| Formula | Space group | Functional | Lightness (L*) | a* coordinate in CIELAB color space | CIE b* | Metric chroma C*_ab |
|---|---|---|---|---|---|---|
| BaCaAuSi3 | Fmmm, no. 69 | DFT (r2SCAN) | 72 | -3 | 0.00 | 3 |
| Pd2NiAl | I4/mmm | DFT (r2SCAN) | 80 | 1 | 2 | 2 |
| Pt3CuGa | C2/c, no. 15 | DFT (r2SCAN) | 80 | 1 | 6 | 7 |
| AgAuZn2 | P4/mmm | DFT (r2SCAN) | 88 | 0.00 | 0.00 | 0.00 |
| CuPdSe | C2/m, no. 12 | DFT (r2SCAN) | 71 | 0.00 | -2 | 2 |
| Pd6Au5Zn | Cmmm, no. 65 | DFT (r2SCAN) | 82 | 1 | 7 | 7 |
| LaPt3Sn | I4mm | DFT (r2SCAN) | 78 | -1 | 5 | 5 |
| Pt3B | P2221, no. 17 | DFT (r2SCAN) | 80 | 1 | 4 | 4 |
| RhCuAg | P4/nmm, no. 129 | DFT (r2SCAN) | 87 | 2 | 3 | 3 |
| SrY3Zn4 | P4/mmm | DFT (r2SCAN) | 76 | 0.00 | 0.00 | 0.00 |
| Ba2PdP2 | C2/m, no. 12 | r2SCAN+rVV10 | 62 | 4 | -3 | 5 |
| Y4TeSeS2 | P2/m | DFT (r2SCAN) | 75 | -2 | 25 | 25 |
| Ca2RhP | R3m | r2SCAN+rVV10 | 73 | 16 | 3 | 16 |
| HfSnSb | P4/nmm | DFT (r2SCAN) | 74 | 0.00 | -3 | 3 |
| Nb4SnC2S | P-6m2, no. 187 | DFT (r2SCAN) | 79 | 2 | 12 | 12 |
| CaLaY2Sb4 | P2/m, no. 10 | r2SCAN+rVV10 | 63 | -2 | 3 | 3 |